At the HLE17 level, an atomically thin sheet of ZrSeHI (remark: doubtful) shows an EA of 4.01 eV. At the r²SCAN-L level, an atomically thin sheet of GaAlSeS (bilayer, one layer rotated by 180°, Se directly above Se) (remark: doubtful) shows an EA of 3.29 eV.